Calculated properties

## MgSnO2 [P4mm, #99]
DFT (LDA) results
heat of formation: -2.00 eV per atom

## HfSiCSn [P3m1, #156]
DFT (LDA) results
remark: doubtful: it includes the strain energy of another functional's geometry
heat of formation: 0.38 eV per atom

## Cu2MgHfO4 [P-3m1]
MACE-MPA-0 (machine-learned potential) results
heat of formation: -1.94 eV per atom

## W2Re2SeTe7 [P3m1]
DFT (LDA) results
remark: doubtful: it includes the strain energy of another functional's geometry
heat of formation: 0.11 eV per atom